[LDA (VWN)] CrNi₄ (I4/m), (101) facet, film thickness 8.7 Å (remark: doubtful: it includes the strain energy of another functional's geometry): surface energy = 3.4 J/m²
[DFT-r2SCAN] ZrGe (Pnma), point defect Ta_Zr, substituted fraction x = 1/16: substitution energy = 1.7 eV
[DFT-PBEsol] CoNi₃ (Imm2), (100) facet, film thickness 3.7 Å: work function = 4.6 eV
[r2SCAN+D3(BJ)] GaAl₂PAs₂ (Immm), (001) facet, film thickness 11.3 Å (remark: doubtful: it includes the strain energy of another functional's geometry): surface energy = 0.9 J/m²
[MACE-MPA-0 (machine-learned potential)] Ta₃V₃Rh₂ (R32): formation energy = -0.3 eV per atom
[rVV10] Ru3PtAl4 (R-3m) (remark: doubtful: it includes the strain energy of another functional's geometry): formation energy = -0.8 eV per atom
[r2SCAN+rVV10] Cs₃MnCl₅ (I4/mcm), point defect Vac_Cl× (next to 6 Cs), 36-atom supercell: net spin moment of the cell = 19 μB, largest spin moment on one atom = 4.326 μB
[DFT-r2SCAN] BaAuO2 (P63/mmc), S substituting for O, 1 in 16: substitution energy = 1.4 eV